Simulation summary

Calculations on Ra2HoNbO6 (space group Fm-3m) with DD-r2SCANH (remark: 4f levels left out) yield a computed bandgap energy of 5.33 eV.